Simulation summary

Calculations on Y2Ti2O7 (space group P2_1) with r2SCAN (remark: without LO-TO splitting) yield a highest zone-center phonon frequency of 817 cm⁻¹.